a-In-Zn-O (cation ratio In:Zn = 1:3), O atom (bonded to 1 In and 3 Zn; 3.04 Å from the defect) at interstitial H (charge -1; as H on metal; nearest metals Zn at 1.6 Å, Zn at 1.7 Å, Zn at 2.7 Å, In at 2.9 Å and Zn at 3.2 Å)
functional: HSE06 on r2SCAN geometries
remark: such values missed their lab check; a learned potential made the glass; usually not the lowest form at this charge; includes a lasting rearrangement of the glass
¹⁷O NMR quadrupolar coupling parameter C_Q: -2.92 MHz

a-Ga-Zn-O (cation ratio Ga:Zn = 5:1), O atom (bonded to 2 Ga and 1 Zn at 1.81 to 2.00 Å) (the higher in coupling of 2 such), pristine structure from quench run 8
functional: r2SCAN with semicore states
remark: such values missed their lab check; a learned potential made the glass
¹⁷O NMR quadrupolar coupling parameter C_Q: 6.15 MHz

a-In–Ga–Zn–O with cation ratio In:Ga:Zn = 2:1:2, O atom (bonded to 3 In and 1 Zn; 2.78 Å from the defect) at an O vacancy holding one H (charge +1; as H on metal; the missing O was bonded to 2 Ga and 1 Zn; nearest metals Ga at 1.7 Å, Zn at 2.1 Å, Ga at 2.8 Å, Zn at 2.9 Å and In at 3.4 Å)
functional: HSE06 on r2SCAN geometries
remark: such values missed their lab check; a learned potential made the glass; includes a lasting rearrangement of the glass; the sign means little, as η is near 1
¹⁷O NMR quadrupolar coupling parameter C_Q: 2.05 MHz

a-In-Ga-O (cation ratio In:Ga = 1:5), O atom (neighbours Ga at 1.86 Å (which has 4 O), Ga at 1.91 Å (4 O), Ga at 1.94 Å (4 O); 2.72 Å from the defect) at an O vacancy with one H 3.0 Å away (charge -1; as H on metal; the missing O was bonded to 3 Ga; the metals nearest to the vacant site are Ga at 1.4 Å, Ga at 1.7 Å, Ga at 2.2 Å, Ga at 3.5 Å and Ga at 3.5 Å)
functional: DFT (r2SCAN)
remark: such values missed their lab check; a learned potential made the glass; metals trap two of the electrons, and in HSE06 such forms are almost never as stable as charge +1; includes a lasting rearrangement of the glass
¹⁷O NMR quadrupolar coupling parameter C_Q: 6.55 MHz
electric field gradient asymmetry parameter: 0.22

a-In–Ga–Zn–O with cation ratio In:Ga:Zn = 1:4:1, O atom (neighbours Ga at 1.83 Å (which has 4 O), Ga at 1.96 Å (4 O), Zn at 1.98 Å (4 O); 2.56 Å from the defect) at an O vacancy holding one H (charge +1; as H on metal; the missing O was bonded to 2 Ga and 1 Zn; nearest metals Zn at 1.6 Å, Ga at 1.7 Å, Ga at 3.1 Å, Ga at 3.1 Å and Ga at 3.3 Å)
functional: DFT (r2SCAN)
remark: such values missed their lab check; a learned potential made the glass
¹⁷O NMR quadrupolar coupling parameter C_Q: 5.20 MHz
electric field gradient asymmetry parameter: 0.23

a-In–Ga–Zn–O with cation ratio In:Ga:Zn = 1:3:6, O atom (bonded to 1 Ga and 2 Zn; 3.05 Å from the defect) at interstitial H (charge +1; as a hydroxyl; nearest metals Zn at 2.4 Å, Zn at 2.4 Å, Zn at 2.5 Å, Ga at 2.6 Å and Zn at 2.6 Å)
functional: HSE06 on r2SCAN geometries
remark: such values missed their lab check; a learned potential made the glass
¹⁷O NMR quadrupolar coupling parameter C_Q: 5.68 MHz

a-In-Zn-O (cation ratio In:Zn = 1:1), O atom (bonded to 1 In and 3 Zn; 3.87 Å from the defect) at an O vacancy (charge +2; the missing O was bonded to 2 In and 2 Zn; nearest metals In at 2.2 Å, Zn at 2.3 Å, Zn at 2.5 Å, In at 2.7 Å and Zn at 2.9 Å)
functional: LAK on r2SCAN geometries
remark: such values missed their lab check; a learned potential made the glass; includes a lasting rearrangement of the glass
¹⁷O NMR quadrupolar coupling parameter C_Q: -2.35 MHz

a-In-Ga-O (cation ratio In:Ga = 1:2), O atom (bonded to 1 In and 2 Ga at 1.90 to 2.09 Å), pristine structure from quench run 4
functional: LAK on r2SCAN geometries
remark: such values missed their lab check; a learned potential made the glass
¹⁷O NMR quadrupolar coupling parameter C_Q: 4.74 MHz